Calculated properties

At the DD-r²SCANH with spin-orbit coupling level, GaLaBa₂O₅ (space group Ima2, orthorhombic) shows an excess of the smallest direct bandgap over the fundamental bandgap at the DD-r2SCANH level of 0.14 eV.
At the DD-r²SCANH level, scandium carbodiimide (space group R3̄c, rhombohedral) shows an excess of the smallest direct bandgap over the fundamental bandgap at the DD-r2SCANH level of 0.04 eV.
According to DD-r²SCANH with spin-orbit coupling, strontium magnesium tetrafluoride (space group Cmc2₁, orthorhombic) has an excess of the smallest direct bandgap over the fundamental bandgap at the DD-r2SCANH level of 0.00 eV.